Simulation summary

According to r²SCAN+U, Ca2InMoO6 (space group C2/m) has a 5s orbital population per In atom (occupied states) of 0.5, an In 5s-band center vs. VBM (occupied states) of -6.77 eV, a 5p orbital population per In atom (occupied states) of 0.7, an In 5p-band center vs. VBM (occupied states) of -4.86 eV, a 4d orbital population per Mo atom (occupied states) of 3.5 and a Mo 4d-band center vs. VBM (occupied states) of -4.82 eV.
According to r²SCAN+rVV10, FrEuZnTe3 (space group Cmcm) has a 5d orbital population per Eu atom (occupied states) of 1.8, a 4f orbital population per Eu atom (occupied states) of 6.6, a band center ε_4f − EF of occupied Eu states of -0.60 eV, a 3d orbital population per Zn atom (occupied states) of 10, a band center ε_3d − EF of occupied Zn states of -6.61 eV and a 5s orbital population per Te atom (occupied states) of 1.8.
According to DFT (r2SCAN), Ti8Sn4ON3 (space group P-3m1) has a 3d orbital population per Ti atom (occupied states) of 2.8, a band center ε_3d − EF of occupied Ti states of -2.48 eV, a 5s orbital population per Sn atom (occupied states) of 1.4, a band center ε_5s − EF of occupied Sn states of -7.97 eV, a 5p orbital population per Sn atom (occupied states) of 2.9 and a band center ε_5p − EF of occupied Sn states of -3.76 eV.
At the DFT (r2SCAN) level, FePt8Ga2 (space group C2/m) shows a 4p orbital population per Ga atom (occupied states) of 2.2 and a band center ε_4p − EF of occupied Ga states of -4.89 eV.
According to r²SCAN+rVV10, C14H19NO4 (space group P-1) has a 2p orbital population per C atom (occupied states) of 2.8, a C 2p-band center vs. VBM (occupied states) of -5.18 eV, a 1s orbital population per H atom (occupied states) of 0.7, a H 1s-band center vs. VBM (occupied states) of -5.43 eV, a 2p orbital population per O atom (occupied states) of 4.3 and an O 2p-band center vs. VBM (occupied states) of -4.09 eV.
According to r²SCAN+rVV10, C11H14Cl2F4N2OOs (space group P-1) has a 2p orbital population per C atom (occupied states) of 2.5, a C 2p-band center vs. VBM (occupied states) of -6.69 eV, a 2p orbital population per O atom (occupied states) of 5.1, an O 2p-band center vs. VBM (occupied states) of -4.88 eV, a 3p orbital population per Cl atom (occupied states) of 5.5 and a Cl 3p-band center vs. VBM (occupied states) of -3.58 eV.
According to r²SCAN+rVV10, Ni2ZrTe3 (space group P2_1/m) has a 3d orbital population per Ni atom (occupied states) of 8.9, a band center ε_3d − EF of occupied Ni states of -1.88 eV, a 4d orbital population per Zr atom (occupied states) of 3.1, a band center ε_4d − EF of occupied Zr states of -2.60 eV, a 5s orbital population per Te atom (occupied states) of 1.8 and a band center ε_5s − EF of occupied Te states of -11.54 eV.
According to r²SCAN+rVV10, BaAg2Se2 (space group C2/c) has a 4d orbital population per Ag atom (occupied states) of 9.8, an Ag 4d-band center vs. VBM (occupied states) of -3.80 eV, a 5p orbital population per Ba atom (occupied states) of 6.0, a Ba 5p-band center vs. VBM (occupied states) of -13.00 eV, a 4p orbital population per Se atom (occupied states) of 5.2 and a Se 4p-band center vs. VBM (occupied states) of -2.43 eV.
At the DFT (r2SCAN) level, TlNiPu2S4 (space group Cmcm) shows a 5f orbital population per Pu atom (occupied states) of 5.3, a band center ε_5f − EF of occupied Pu states of -0.91 eV, a 3p orbital population per S atom (occupied states) of 4.5 and a band center ε_3p − EF of occupied S states of -3.67 eV.
At the DFT (r2SCAN) level, LaCoC (space group P21/c) shows a 5d orbital population per La atom (occupied states) of 2.2, a band center ε_5d − EF of occupied La states of -2.76 eV, a 4f orbital population per La atom (occupied states) of 0.2, a band center ε_4f − EF of occupied La states of -2.05 eV, a 3d orbital population per Co atom (occupied states) of 7.7 and a band center ε_3d − EF of occupied Co states of -2.43 eV.
According to r²SCAN+rVV10, C16H15FN4O (space group P-1) has a 2p orbital population per N atom (occupied states) of 3.6, a N 2p-band center vs. VBM (occupied states) of -4.95 eV, a 2p orbital population per F atom (occupied states) of 5.2 and a F 2p-band center vs. VBM (occupied states) of -6.51 eV.
According to r²SCAN+rVV10, tsumoite (bismuth monotelluride) has a 6s orbital population per Bi atom (occupied states) of 1.9, a band center ε_6s − EF of occupied Bi states of -11.25 eV, a 6p orbital population per Bi atom (occupied states) of 2.8, a 5s orbital population per Te atom (occupied states) of 1.9, a band center ε_5s − EF of occupied Te states of -11.47 eV and a 5p orbital population per Te atom (occupied states) of 4.3.
At the r²SCAN+rVV10 level, C6H4CuNO2 (space group Fdd2) shows a 2p orbital population per C atom (occupied states) of 2.4, a C 2p-band center vs. VBM (occupied states) of -6.37 eV, a 2p orbital population per O atom (occupied states) of 4.7 and an O 2p-band center vs. VBM (occupied states) of -4.88 eV.
According to DFT (r2SCAN), Ti5Si2Bi2 (space group Cmce) has a 6p orbital population per Bi atom (occupied states) of 3.7 and a band center ε_6p − EF of occupied Bi states of -3.28 eV.
At the DFT (r2SCAN) level, Dy4Ni10Ga21 (space group C2/m) shows a 5d orbital population per Dy atom (occupied states) of 2.4, a band center ε_5d − EF of occupied Dy states of -3.02 eV, a 3d orbital population per Ni atom (occupied states) of 8.9, a band center ε_3d − EF of occupied Ni states of -2.17 eV, a 4s orbital population per Ga atom (occupied states) of 1.1 and a band center ε_4s − EF of occupied Ga states of -6.77 eV.
According to r²SCAN+rVV10, KBaAg2Te4 (space group I4mm) has a 5s orbital population per Te atom (occupied states) of 1.9, a band center ε_5s − EF of occupied Te states of -10.90 eV, a 5p orbital population per Te atom (occupied states) of 4.7 and a band center ε_5p − EF of occupied Te states of -2.41 eV.
At the DFT (r2SCAN) level, Ti2Pd3Cu2 (space group C2/m) shows a 3d orbital population per Ti atom (occupied states) of 2.8, a band center ε_3d − EF of occupied Ti states of -2.35 eV, a 4d orbital population per Pd atom (occupied states) of 9.3, a band center ε_4d − EF of occupied Pd states of -3.67 eV, a 3d orbital population per Cu atom (occupied states) of 9.7 and a band center ε_3d − EF of occupied Cu states of -3.24 eV.
At the DFT (r2SCAN) level, MgHf4SnC2 (space group P-6m2) shows a 5d orbital population per Hf atom (occupied states) of 3.0, a band center ε_5d − EF of occupied Hf states of -2.72 eV, a 5s orbital population per Sn atom (occupied states) of 1.4, a band center ε_5s − EF of occupied Sn states of -7.83 eV, a 5p orbital population per Sn atom (occupied states) of 2.8 and a band center ε_5p − EF of occupied Sn states of -3.38 eV.
According to DFT (r2SCAN), AgP2 (silver diphosphide) (space group P2_1/c) has a 4d orbital population per Ag atom (occupied states) of 9.8, an Ag 4d-band center vs. VBM (occupied states) of -4.82 eV, a 3p orbital population per P atom (occupied states) of 3.6 and a P 3p-band center vs. VBM (occupied states) of -4.78 eV.
According to DFT (r2SCAN), InGa3Sn2 (space group Cmcm) has a 4p orbital population per Ga atom (occupied states) of 2.1, a band center ε_4p − EF of occupied Ga states of -3.93 eV, a 5s orbital population per Sn atom (occupied states) of 1.4, a band center ε_5s − EF of occupied Sn states of -6.73 eV, a 5p orbital population per Sn atom (occupied states) of 2.2 and a band center ε_5p − EF of occupied Sn states of -3.20 eV.
According to DFT (r2SCAN), CaCo2SiAs (space group I4mm) has a 4p orbital population per As atom (occupied states) of 4.0 and a band center ε_4p − EF of occupied As states of -4.37 eV.
According to DFT (r2SCAN), K2PbP4O12 (space group I-4) has a 3p orbital population per P atom (occupied states) of 1.2, a P 3p-band center vs. VBM (occupied states) of -5.98 eV, a 2p orbital population per O atom (occupied states) of 5.0 and an O 2p-band center vs. VBM (occupied states) of -3.19 eV.
According to DFT (r2SCAN), Sc5AuZn4 (space group P4/mmm) has a 3d orbital population per Sc atom (occupied states) of 2.1, a band center ε_3d − EF of occupied Sc states of -1.72 eV, a 5d orbital population per Au atom (occupied states) of 9.6, a band center ε_5d − EF of occupied Au states of -5.25 eV, a 3d orbital population per Zn atom (occupied states) of 9.9 and a band center ε_3d − EF of occupied Zn states of -7.26 eV.
At the DFT (r2SCAN) level, SrPdP (space group P-6m2) shows a 4d orbital population per Pd atom (occupied states) of 9.4, a band center ε_4d − EF of occupied Pd states of -3.17 eV, a 3p orbital population per P atom (occupied states) of 4.2 and a band center ε_3p − EF of occupied P states of -2.71 eV.
According to DFT (r2SCAN), SrMnGe2 (space group P2_1/m) has a 3d orbital population per Mn atom (occupied states) of 5.6, a band center ε_3d − EF of occupied Mn states of -3.27 eV, a 4s orbital population per Ge atom (occupied states) of 1.6, a band center ε_4s − EF of occupied Ge states of -8.74 eV, a 4p orbital population per Ge atom (occupied states) of 3.4 and a band center ε_4p − EF of occupied Ge states of -2.74 eV.
According to DFT (r2SCAN), LaCuOSe (lanthanum copper oxyselenide) (space group P4/nmm) has a 5d orbital population per La atom (occupied states) of 1.3, a La 5d-band center vs. VBM (occupied states) of -4.03 eV, a 4f orbital population per La atom (occupied states) of 0.2, a La 4f-band center vs. VBM (occupied states) of -3.06 eV, a 3d orbital population per Cu atom (occupied states) of 9.8 and a Cu 3d-band center vs. VBM (occupied states) of -2.09 eV.
At the DFT (r2SCAN) level, La3NiZn2 (space group Pnma) shows a 3d orbital population per Zn atom (occupied states) of 9.9 and a band center ε_3d − EF of occupied Zn states of -7.19 eV.
According to r²SCAN+rVV10, K3CaCe2S6 (space group C2/m) has a 3p orbital population per K atom (occupied states) of 6.0, a band center ε_3p − EF of occupied K states of -13.74 eV, a 5d orbital population per Ce atom (occupied states) of 2.0, a 4f orbital population per Ce atom (occupied states) of 1.1, a band center ε_4f − EF of occupied Ce states of -0.91 eV and a 3p orbital population per S atom (occupied states) of 4.9.
According to r²SCAN+rVV10, RbNa2As (space group Pmmn) has a 4p orbital population per Rb atom (occupied states) of 6.0, a Rb 4p-band center vs. VBM (occupied states) of -11.99 eV, a 4s orbital population per As atom (occupied states) of 1.8, an As 4s-band center vs. VBM (occupied states) of -8.81 eV, a 4p orbital population per As atom (occupied states) of 4.7 and an As 4p-band center vs. VBM (occupied states) of -0.66 eV.
At the DFT (r2SCAN) level, PrAu2In (space group Fm-3m) shows a 5d orbital population per Pr atom (occupied states) of 2.4, a band center ε_5d − EF of occupied Pr states of -2.82 eV, a 5d orbital population per Au atom (occupied states) of 9.6, a band center ε_5d − EF of occupied Au states of -4.56 eV, a 5s orbital population per In atom (occupied states) of 1.3 and a band center ε_5s − EF of occupied In states of -5.55 eV.
At the DFT (r2SCAN) level, SrLaON (space group R3m) shows a 2p orbital population per N atom (occupied states) of 4.2 and a N 2p-band center vs. VBM (occupied states) of -0.45 eV.
At the DFT (r2SCAN) level, Sr12Au5In (space group Immm) shows a 5d orbital population per Au atom (occupied states) of 9.9, a band center ε_5d − EF of occupied Au states of -4.66 eV, a 5s orbital population per In atom (occupied states) of 1.7, a band center ε_5s − EF of occupied In states of -4.83 eV, a 5p orbital population per In atom (occupied states) of 3.7 and a band center ε_5p − EF of occupied In states of -0.81 eV.